Calculated properties

Calculations on Al4Ga2Zn5 (space group C2/m, No. 12) with DFT (r2SCAN) yield a Drude plasma frequency of 6.45 eV, a Fermi velocity v_F (rms) of 9.29 ×10⁵ m/s, a ρλ of 11.9 ×10⁻¹⁶ Ω m², a min. plasma freq. of 5.50 eV, a maximum Drude plasma frequency of 6.95 eV and a resistivity × MFP along the best axis of 10.2 ×10⁻¹⁶ Ω m².